[HSE06] Ta₂MoSi₂(100) in P4/mbm, tetragonal, film 9.8 angstroms in thickness: theoretical bandgap energy = 0.0 eV
[HSE06] YCo₂B₂C in I4/mmm, tetragonal: theoretical bandgap energy = 0.0 eV
[r²SCAN+SOC] Mg₃LaY₂Ir₃(010) in Amm2, orthorhombic, film 6.3 angstroms in thickness: theoretical bandgap energy = 0.0 eV
[HSE06] TiNb₁₀ in C2/m, monoclinic: theoretical bandgap energy = 0.0 eV
[HSE03+SOC] TaW₂Mo in Fm3̄m, cubic: theoretical bandgap energy = 0.0 eV
[HISS] K₂BaCd₂Te₄ in C2/m, monoclinic: theoretical bandgap energy = 2.3 eV
[BEEF-vdW] LaY₅As₃P₃ in Cm, monoclinic: theoretical bandgap energy = 0.0 eV
[HSE03] rutile VO2 in P42/mnm, (101) surface, 9.5 Å film (remark: doubtful): theoretical bandgap energy = 0.5 eV [experiment: bulk VO2 (phase not stated): optical gap 0.6 eV (threshold of d-d transitions, semiconducting phase, optical absorption)]
[HSE03] Ta₂NbP, thin (010)-oriented layer, thickness t ≈ 14 Å (ordered-cell indices): theoretical bandgap energy = 0.0 eV
[PBEsol] TaAuAg, thin (110)-oriented layer, approx. thickness 8 Å, Cu instead of the outermost Ag: theoretical bandgap energy = 0.0 eV
[sX-LDA] GeSi₅ in P2/c, monoclinic: theoretical bandgap energy = 0.8 eV
[r²SCAN+SOC] MgTiAu4 in P4/mmm, (101) surface, 12.7 Å film: theoretical bandgap energy = 0.0 eV
[PBEsol] Hf₂RuAl₃(101̄0) in P6₃/mmc, hexagonal, film 9.0 angstroms in thickness: theoretical bandgap energy = 0.0 eV
[HSE06] Fe₄Ni₅, thin (100)-oriented layer, approximately 11 Å thick, {110} in cubic notation: theoretical bandgap energy = 0.0 eV
[r²SCAN+SOC] YRh₂Zn₄(100) in P4₂/mnm, tetragonal, film 11.0 angstroms in thickness: theoretical bandgap energy = 0.0 eV
[HSE06] Th₂Tl₂Au₂SeS₅ in Amm2, orthorhombic: theoretical bandgap energy = 2.2 eV
[HSE06] MoMn2Si in C2/m: theoretical bandgap energy = 0.0 eV
[LDA] PtNiS₄ in P2/m, monoclinic, two-dimensional structure, 2 layers thick (remark: doubtful: the gap is so narrow that the bands may be crossed or inverted): theoretical bandgap energy = 0.1 eV
[HISS] Ga2Al2N3P in R3m: theoretical bandgap energy = 0.0 eV
[HSE03] Hf₂ZrTiTe₈ in C2/m, monoclinic, two-dimensional structure, layer count 1: theoretical bandgap energy = 0.0 eV
[HSE06] Mg₂Co₄As₃P in Amm2, orthorhombic: theoretical bandgap energy = 0.0 eV
[HSE12s] Li₂CaI₄ in C2/m, monoclinic: theoretical bandgap energy = 5.1 eV
[HSE06] CaNbBi₂O₈(010) in Cmmm, orthorhombic, film 7.1 angstroms in thickness: theoretical bandgap energy = 0.0 eV
[TM] TiMoSeTe₃ in C2/m, monoclinic: theoretical bandgap energy = 0.0 eV